the aqueous cleavage of the Si-O bond of SiF3-OAl(OH)2(H2O) (a cluster model of a silicate of Al) by water (helped by H3PO4), 3 further explicit waters, etchant at 1 mol/L, associative path | ωB97M-V/SMD//B3LYP-D4 (remark: this method missed its lab check; includes the metal's uptake of water; the metal may hold too few waters; forms with a further bridge, which can be much lower, were left out) | relative electronic energy of intermediate 3 (adduct, separated reactants as zero) -124.0 kJ/mol | electronic energy ΔE of transition state 4 (Si–O bond rupture) referenced to the free reactants -88.6 kJ/mol | ΔE$_{elec}$ of the product complex vs. separated reactants -119.0 kJ/mol
Si nitride Si-N scission by HF (Si(NH$_{2}$)$_{2}$(OH)-NHSiH$_{3}$ cluster, aqueous phase), 4 additional explicit water molecules, 1 M etchant, associative mechanism | ωB97M-V/SMD//B3LYP-D4 (remark: this method missed its lab check) | relative electronic energy of intermediate 3 (adduct, separated reactants as zero) -86.4 kJ/mol | electronic energy ΔE of transition state 4 (Si–N bond rupture) referenced to the free reactants -67.5 kJ/mol | ΔE$_{elec}$ of the product complex vs. separated reactants -142.6 kJ/mol
aqueous cleavage of the Ge-O bond in Ge(GeH$_{3}$)(OH)$_{2}$-OGeH$_{3}$ (cluster model of germanium's native oxide) by HF, 3 additional explicit water molecules, 1 M etchant, associative mechanism | ωB97M-V/SMD//B3LYP-D4 (remark: this method missed its lab check) | relative electronic energy of intermediate 3 (adduct, separated reactants as zero) -52.2 kJ/mol | electronic energy ΔE of transition state 4 (Ge–O bond rupture) referenced to the free reactants -43.1 kJ/mol | ΔE$_{elec}$ of the product complex vs. separated reactants -48.1 kJ/mol